atomic H adsorbed on α-cristobalite SiO2(101) with 4.9 Si-CH3 per nm², coverage 0.61 per nm², reacted: CH4 (with CH3 from the surface, unbound) by ωB97M-V//r2SCAN+rVV10 (remark: not checked against measurements; other products may be lower) → adsorption energy with surface reaction, referenced to the gas-phase molecule (exothermic negative) -0.48 eV
XeF₂ at the β-Si₃N₄(0001) surface with F and NH densities of 6.0 and 6.0 per nm², coverage 0.67 per nm², reacted: split into Xe (unbound) and 2 × F (on Si), 2 Xe-F bonds opened by rev-vdW-DF2//r2SCAN+rVV10 (remark: not checked against measurements; other products may be lower) → adsorption energy with surface reaction, referenced to the gas-phase molecule (exothermic negative) -0.55 eV
BMe3 adsorbed on bare Si(100), with buckled dimers (p(2×2)), coverage 0.85 per nm², reacted: split into BC2H6 (on Si) and CH3 (on Si), 1 B-C bond opened by RPBE-D3//r2SCAN+rVV10 (remark: the same calculation in r2SCAN+rVV10 missed its lab check; other products may be lower) → adsorption energy with surface reaction, referenced to the gas-phase molecule (exothermic negative) -1.78 eV
SiH₂Cl₂ adsorbate on the (010) face of fluorinated β-Ga₂O₃, 2.9 terminal F/nm² and 8.7 bridging F/nm², coverage 0.73 per nm², reacted: split into SiH2FCl (with F from the surface, unbound) and Cl (on Ga), 1 Si-Cl bond opened by r2SCAN+rVV10 (remark: not checked against measurements; the surface is metastable, as it has a lower form; other products may be lower) → adsorption energy with surface reaction, referenced to the gas-phase molecule (exothermic negative) -1.21 eV
1,3-dimethylimidazol-2-ylidene adsorbed on Ru(0001), with a full layer of H in fcc hollows, coverage 0.99 per nm², reacted: C5H9N2 (with H from the surface, unbound) by rev-vdW-DF2 (remark: not checked against measurements; other products may be lower) → adsorption energy with surface reaction, referenced to the gas-phase molecule (exothermic negative) -1.63 eV
PCl3 adsorbed on bare monoclinic ZrO2(-111), coverage 0.75 per nm², reacted: split into PCl2 (on O and Zr) and Cl (on Zr), 1 P-Cl bond opened by RPBE-D3//r2SCAN+rVV10 (remark: not checked against measurements; other products may be lower) → adsorption energy with surface reaction, referenced to the gas-phase molecule (exothermic negative) -2.28 eV
Zr(NEtMe)4 adsorbed on amorphous Al2O3 with 7.2 OH per nm², coverage 0.45 per nm², reacted: ZrC12H33N4 (with H from the surface, on O) by HSE06-D3//r2SCAN+rVV10 (remark: not checked against measurements; one small patch, and a learned potential made the glass; the surface is metastable, as it has a lower form; other products may be lower) → adsorption energy with surface reaction, referenced to the gas-phase molecule (exothermic negative) -2.63 eV
MeSO3H adsorbed on TiN(111), with a full layer of NH in the places of the next N, coverage 1.08 per nm², reacted: split into CH3SO3 (unbound) and H (on N), 1 O-H bond opened by vdW-DF2 (remark: not checked against measurements; an idealized termination; other products may be lower) → adsorption energy with surface reaction, referenced to the gas-phase molecule (exothermic negative) -1.03 eV
HfCl4 adsorbed on bare amorphous HfO2, coverage 0.84 per nm², reacted: split into HfCl3 (on Hf and O) and Cl (on Hf), 1 Hf-Cl bond opened by ωB97M-V//r2SCAN+rVV10 (remark: not checked against measurements; one small patch, and a learned potential made the glass; other products may be lower) → adsorption energy with surface reaction, referenced to the gas-phase molecule (exothermic negative) -4.16 eV
SiMe3(NHSiMe3) adsorbed on bare AlN(10-10), coverage 0.59 per nm², reacted: split into Si2C5H16N (on Al and N) and CH3 (on Al), 1 Si-C bond opened by HSE06-D3//r2SCAN+rVV10 (remark: not checked against measurements; other products may be lower) → adsorption energy with surface reaction, referenced to the gas-phase molecule (exothermic negative) -4.11 eV
F₂ on the bare CoSi₂(111) surface, terminated by a complete Si-Co-Si trilayer, coverage 0.91 per nm², reacted: split into 2 × F (on Si), 1 F-F bond opened by rev-vdW-DF2 (remark: not checked against measurements) → adsorption energy with surface reaction, referenced to the gas-phase molecule (exothermic negative) -7.67 eV
F₂/a-InGaZnO₄, clean amorphous surface, coverage 0.86 per nm², reacted: split into F (on Ga and Zn) and F (on Zn), 1 F-F bond opened by HSE06-D3//r2SCAN+rVV10 (remark: not checked against measurements; one small patch, and a learned potential made the glass; other products may be lower) → adsorption energy with surface reaction, referenced to the gas-phase molecule (exothermic negative) -4.22 eV
SiH(NMe2)3 adsorbed on bare anatase TiO2(101), coverage 0.86 per nm², reacted: its Si on 1 O, rearranged, and in the adsorbate 1 Si-H bond opened and 1 N-H bond formed by rev-vdW-DF2//r2SCAN+rVV10 (remark: not checked against measurements; electrons probably enter the slab's conduction band, so it's sensitive to the cell and method; other products may be lower) → adsorption energy with surface reaction, referenced to the gas-phase molecule (exothermic negative) -1.78 eV
WF₆/RuAl(110) adsorption system with a bare substrate, coverage 1.00 per nm², reacted: split into WF4 (on Al and Ru) and 2 × F (on Al and Ru), 2 W-F bonds opened by vdW-DF2 (remark: the same calculation in r2SCAN+rVV10 missed its lab check; other products may be lower) → adsorption energy with surface reaction, referenced to the gas-phase molecule (exothermic negative) -2.20 eV
ZnEt2 adsorbed on bare Cu2O(111), coverage 0.81 per nm², reacted: split into ZnC2H5 (on Cu and O) and C2H5O (with O from the surface, unbound), 1 Zn-C bond opened by rev-vdW-DF2//r2SCAN+rVV10 (remark: not checked against measurements; other products may be lower) → adsorption energy with surface reaction, referenced to the gas-phase molecule (exothermic negative) -2.24 eV
CF2 adsorbed on 4H-SiC(0001), with one OH on each top Si atom, coverage 1.02 per nm², reacted: CHF2 (with H from the surface, on O) by rev-vdW-DF2//r2SCAN+rVV10 (remark: not checked against measurements; an idealized termination; other products may be lower) → adsorption energy with surface reaction, referenced to the gas-phase molecule (exothermic negative) -2.40 eV
SiH3(NEt2) adsorbed on bare Co(0001), coverage 1.19 per nm², reacted: split into SiC4H11N (on Co) and 2 × H (on Co), 2 Si-H bonds opened by rev-vdW-DF2 (remark: the same calculation in r2SCAN+rVV10 missed its lab check; other products may be lower) → adsorption energy with surface reaction, referenced to the gas-phase molecule (exothermic negative) -2.87 eV
GaMe3 adsorbed on Si0.5Ge0.5(100)-(2×1), with one H on each dimer atom, coverage 0.82 per nm², reacted: split into GaC2H6 (on Ge) and CH3 (on Si), 1 Ga-C bond opened by rev-vdW-DF2//r2SCAN+rVV10 (remark: not checked against measurements; one random arrangement of the alloy; other products may be lower) → adsorption energy with surface reaction, referenced to the gas-phase molecule (exothermic negative) -0.77 eV
InEt3 adsorbed on hydroxylated wurtzite ZnO(0001), with 5.6 bridging OH per nm², coverage 0.92 per nm², reacted: split into InC4H10 (on O) and C2H5 (on Zn), 1 In-C bond opened by RPBE-D3//r2SCAN+rVV10 (remark: not checked against measurements; the slab has an unscreened polarization field; other products may be lower) → adsorption energy with surface reaction, referenced to the gas-phase molecule (exothermic negative) -2.57 eV
HCl adsorbed on bare cubic TaN(100), distorted, coverage 0.65 per nm², reacted: split into Cl (on Ta) and H (on Ta), 1 Cl-H bond opened by r2SCAN+rVV10 (remark: this method missed its lab check; the thin slab distorts; the surface is metastable, as it has a lower form) → adsorption energy with surface reaction, referenced to the gas-phase molecule (exothermic negative) -2.87 eV
GeH₄ on an otherwise clean Ir(111) surface, coverage 0.98 per nm², reacted: split into GeH (on Ir) and 3 × H (on Ir), 3 Ge-H bonds opened by r2SCAN+rVV10 (remark: this method missed its lab check) → adsorption energy with surface reaction, referenced to the gas-phase molecule (exothermic negative) -3.53 eV
GaMe3 adsorbed on Ge(100)-(2×1), with one H on each dimer atom, coverage 0.78 per nm², reacted: split into GaC2H6 (on Ge) and CH3 (on Ge), 1 Ga-C bond opened by HSE06-D3//r2SCAN+rVV10 (remark: not checked against measurements; other products may be lower) → adsorption energy with surface reaction, referenced to the gas-phase molecule (exothermic negative) -0.69 eV
ClF₃ adsorbate on the clean (110) face of rutile-structured SnO₂, coverage 0.78 per nm², reacted: split into FCl (on O) and 2 × F (on Sn), 2 Cl-F bonds opened by rev-vdW-DF2//r2SCAN+rVV10 (remark: not checked against measurements; depends on the slab's thickness; other products may be lower) → adsorption energy with surface reaction, referenced to the gas-phase molecule (exothermic negative) -3.74 eV
NH3 adsorbed on GaN(0001), with three Cl for every four top Ga atoms, coverage 0.95 per nm², reacted: its N on 1 Ga, Cl came loose from the slab, and in the surface 4 Ga-Cl bonds opened and 1 Ga-Cl bond formed by HSE06-D3//r2SCAN+rVV10 (remark: not checked against measurements; the slab has an unscreened polarization field; other products may be lower) → adsorption energy with surface reaction, referenced to the gas-phase molecule (exothermic negative) -1.55 eV
Si(nPr)(OMe)3 adsorbed on bare α-MoO3(010), coverage 0.77 per nm², reacted: split into SiC3H9O3 (on Mo and O) and C3H7O (with O from the surface, unbound), 1 Si-C bond opened by HSE06-D3//r2SCAN+rVV10 (remark: not checked against measurements; other products may be lower) → adsorption energy with surface reaction, referenced to the gas-phase molecule (exothermic negative) -1.43 eV
tricarbonyl(2,3-dimethylbutadiene)ruthenium adsorbed on bare Mo(110), coverage 0.89 per nm², reacted: split into RuC8H10O2 (on Mo) and CO (on Mo), 1 Ru-C bond opened by r2SCAN+rVV10 (remark: this method missed its lab check; other products may be lower) → adsorption energy with surface reaction, referenced to the gas-phase molecule (exothermic negative) -5.62 eV
BiCl₃ on an otherwise clean Cu(111) surface, coverage 1.14 per nm², reacted: split into Bi (on Cu) and 3 × Cl (on Cu), 3 Bi-Cl bonds opened by vdW-DF2 (remark: the same calculation in r2SCAN+rVV10 missed its lab check; other products may be lower) → adsorption energy with surface reaction, referenced to the gas-phase molecule (exothermic negative) -1.91 eV